DFT results

- Sr6ZrO8 (Fm-3m): HSE06 calculated lowest direct band-gap energy E_dir 5.315 eV
- Bi1 Lu1 O3 (R-3): HSE06 calculated lowest direct band-gap energy E_dir 3.695 eV
- Mg1 Se1 Te1 Zn1 (R3m): MGGAC calculated lowest direct band-gap energy E_dir 3.075 eV
- B2 Nb1 O6 Rb1 (R-3), on the lattice of KB2NbO6: HSE06 calculated lowest direct band-gap energy E_dir 4.136 eV
- Au1 I7 Pb1 Sn1 (P1): HSE06 calculated lowest direct band-gap energy E_dir 1.437 eV
- Al1 Ir1 Mn1 Ta1 (F-43m), +0.75% uniaxial strain along [111]: r2SCAN50 calculated lowest direct band-gap energy E_dir 3.985 eV, strain energy 1.144 meV per atom, axial stress under uniaxial loading (tensile positive) 3.619 GPa
- SO3 (P21/c), +3% shear strain between [001] and [010]: DD-RSH-CAM calculated lowest direct band-gap energy E_dir 11.01 eV
- Bi1 S4 Sb3 Te2 (Cm): HSE06+D3(BJ) calculated lowest direct band-gap energy E_dir 0.945 eV
- Y2ScAlN4 (Pmmm): M06-SX calculated lowest direct band-gap energy E_dir 1.739 eV
- O8 Pb1 Sr1 V2 (P-3), on the lattice of SrGeV2O8: rMGGAC calculated lowest direct band-gap energy E_dir 3.501 eV
- Mg5SSe4 (I4/mmm): GW (G0W0@r2SCAN) calculated lowest direct band-gap energy E_dir 3.535 eV
- anti-Ruddlesden-Popper Sr4Sb2O (I4/mmm): PBEsol calculated lowest direct band-gap energy E_dir 1.000 eV
- Hg1 Mg3 Se3 Te1 (P3m1), +2.4% biaxial strain in the (11-20) plane: B3LYP+SOC calculated lowest direct band-gap energy E_dir 1.026 eV, strain energy 7.318 meV per atom, mean in-plane normal stress in the tension-positive convention 1.653 GPa
- Br1 Cl1 Ge1 H2 O2 Sr1 (Cm): AM05 calculated lowest direct band-gap energy E_dir 2.861 eV
- ordered Mg0.5Zn0.5S (Pmn21): HSE06 calculated lowest direct band-gap energy E_dir 3.775 eV
- CuAu-ordered GaAlN2 (P-4m2), at 7.5 GPa: AM05 calculated lowest direct band-gap energy E_dir 3.077 eV